Task: estimate the DFT-r2SCAN result for tetragonal TiV₂O₃ in P4/mmm, no. 123.
Answer: incompressibility 226 GPa

Task: estimate the DFT-PBE result for tetragonal La₅Au₂Sn in I4/mcm, no. 140.
Answer: theoretical E_g 0.00 eV

Task: estimate the DFT-r2SCAN result for orthorhombic Rh₄Pt₄Sb in Cmmm, no. 65 (remark: the magnetic order is undecided).
Answer: net magnetization 0.00 μB/atom

Task: estimate the DFT-r2SCAN result for hexagonal LaMgCu in P6̄2m, no. 189.
Answer: net magnetization 0.00 μB/atom